Simulation summary

We ran r2SCAN on the (111) surface of Ni7Pd (Fm-3m) and found that its surface energy σ is 1.93 J m⁻².

When the (011) surface of Ca2AuN (Cmcm) is calculated with r2SCAN, the surface energy σ is 0.78 J m⁻².

When orthorhombic RhMoP(1 1 1) (#62) is calculated with r2SCAN, the surface energy σ is 2.24 J m⁻².

When sulvanite VCu₃S₄(2 1 1) is calculated with r2SCAN+rVV10 (remark: may be polar), the surface energy σ is 0.88 J m⁻².

When the (10-13) surface of WFe2 (P63/mmc) is calculated with r2SCAN, the surface energy σ is 2.91 J m⁻².

When orthorhombic TlNbTi₂(1 0 0) (#63) is calculated with r2SCAN, the surface energy σ is 1.78 J m⁻².

When the (21-30) surface of Zr5NiSb3 (P63/mcm) (no spin) is calculated with r2SCAN, the surface energy σ is 1.35 J m⁻².

We ran r2SCAN on AlB2-type MnB₂(11-22) and found that its surface energy σ is 1.90 J m⁻².

We ran r2SCAN on the (210) surface of CuS2 (Pa-3) and found that its surface energy σ is 0.43 J m⁻².

When rhombohedral Ni₇Ca₃B₂(01-15) (#166) (spin-unpolarized) is calculated with r2SCAN (remark: perhaps lowered by a distortion), the surface energy σ is 1.45 J m⁻².

We ran r2SCAN on monoclinic Tl₄SiS₄(1 1 -1) (#9) and found that its surface energy σ is 0.10 J m⁻².

When orthorhombic BiZr₈(1 0 0) (#63) is calculated with r2SCAN, the surface energy σ is 1.49 J m⁻².

When hexagonal GaCuMn(11-24) (#194) is calculated with r2SCAN, the surface energy σ is 1.39 J m⁻².

We ran r2SCAN+rVV10 on rhombohedral InYSe₂(0001) (#166) (remark: may be polar) and found that its surface energy σ is 0.67 J m⁻².

We ran r2SCAN on the (10-10) surface of Hf4GaN2 (P63/mmc) and found that its surface energy σ is 1.86 J m⁻².

We ran r2SCAN on monoclinic Ni₂Zr₂Hf₃(2 0 -1) (#12) (spin-unpolarized) and found that its surface energy σ is 1.94 J m⁻².

When the (110) surface of ceria (CeO2) (Fm-3m) is calculated with r2SCAN, the surface energy σ is 1.09 J m⁻². As measured, CeO2 (Fm-3m) has a mean surface energy of 0.86 J/m² (surface enthalpy, hydrated surface, averaged over facets, calorimetry on nanoparticles).

We ran r2SCAN+rVV10 on rhombohedral GeI₃(11-20) (#148) and found that its surface energy σ is 0.13 J m⁻².

We ran r2SCAN+rVV10 on hexagonal Fe₃Hf₂Si(11-23) (#194) and found that its surface energy σ is 2.96 J m⁻².

When rhombohedral Zr₄CN₃(01-18) (#166) is calculated with r2SCAN, the surface energy σ is 1.62 J m⁻².

We ran r2SCAN on tetragonal Al₂Nb₃(3 1 0) (#127) and found that its surface energy σ is 2.37 J m⁻².

We ran r2SCAN on hexagonal In₂Pt₃(10-13) (#194) and found that its surface energy σ is 1.31 J m⁻².

When tetragonal Bi₁₆O₂₅(1 1 0) (#121) is calculated with r2SCAN+rVV10 (remark: perhaps lowered by a distortion), the surface energy σ is 0.57 J m⁻².

When tetragonal Rh₅FeSc₂B₂(1 0 1) (#127) is calculated with r2SCAN, the surface energy σ is 2.43 J m⁻².